DFT results

optB88-vdW//rev-vdW-DF2 predicts that the reaction RhF6* → RhF5* + F* on Rh(111) precovered with 9.9 O per nm² (1.01 nm² cell) (remark: the same calculation in rev-vdW-DF2 missed its lab check on clean surfaces' barriers; the barrier may be too high, as the path starts above the reactants' lowest state; the layer rearranges into a higher form than its reference, and a lower one may exist; the search may have missed a lower arrangement of the layer; no saddle was found on the path; it binds differently on the clean surface) has a highest energy along the proposed pathway minus the clean-surface value, both relative to the gas phase of 2.74 eV.
HSE06 gives V_O–F_O in alpha-quartz silicon dioxide (P3221) (spin magnetic moments of 0 and 1 μB in charge states +1 and 0, respectively) (remark: one vibration describes it poorly; such values missed their lab check) a Huang-Rhys parameter for charge state +1, from the relaxed geometry of charge state 0 of 42, an energy of the effective phonon mode at charge +1, 1D configuration coordinate for the +1/0 transition of 46 meV, a Huang-Rhys parameter for charge state 0, from the relaxed geometry of charge state +1 of 61, an energy of the effective phonon mode at charge 0, 1D configuration coordinate for the +1/0 transition of 36 meV and a spectral width of the emission at T = 0 K (h⁺ capture, initial q = 0) of 0.62 eV.
RPBE predicts that interstitial C next to a vacancy of Ag in Ag (Fm-3m) (remark: not checked against measurements) has a site energy of C relative to its most favourable site, E_f − E_f,min of 0.66 eV.
PBEsol on r2SCAN+rVV10 geometries gives a shorted capacitor of wurtzite Al0.67Sc0.33N (0001) between Mo(110) electrodes (8 cation planes thick, ordered alloy with zigzag chains of the rarer cation, bcc Mo strained to fit the film, abrupt single-domain model, with 1/3 N removed for each outermost cation at its top interface) (remark: not checked against measurements; such voltages were far off in lab checks, mostly with the wrong sign) a (φ_n^top − φ_n^bottom)/e at zero displacement field of -0.31 V.